DFT results

- trigonal CeMgInCl6 in #163: r2SCAN+U energy above hull 49 meV/atom, density 2.90 g/cm³